Crystal  Symmetry  Method  Effective mass of electrons [mₑ]
Na$_{2}$NiRh$_{2}$Se$_{6}$  C2/m  r2SCAN  0.67